At the r2SCAN level, RhRu5Ta4 (C2/m, No. 12) shows an average volume per atom of 15.3 Å^3/atom.
According to r2SCAN, CaCuSe3Y (Cmcm, No. 63) (remark: elastically unstable) has an elastic constant C11 of 128 GPa, an elastic constant C12 of 34.4 GPa, an elastic constant C13 of 22.8 GPa, an elastic constant C22 of 85.5 GPa, an elastic constant C23 of 32.3 GPa and an elastic constant C33 of 94.4 GPa.
At the r2SCAN level, Ni3P3Sr (Pm-3n, No. 223) shows an ε2 at 0.5 eV excluding the intraband (Drude) term of 61, an ε2 at 0.75 eV excluding the intraband (Drude) term of 48, an ε2 at 1 eV excluding the intraband (Drude) term of 42, an ε2 at 1.25 eV excluding the intraband (Drude) term of 31, an ε2 at 1.5 eV excluding the intraband (Drude) term of 35 and an ε2 at 2 eV excluding the intraband (Drude) term of 10.
At the r2SCAN level, Al2Ga5Sc5 (C2/m, No. 12) shows a mean Bader atomic volume of scandium of 12.5 Å^3, a mean Bader atomic volume of gallium of 26.3 Å^3 and a mean Bader atomic volume of aluminum of 14.5 Å^3.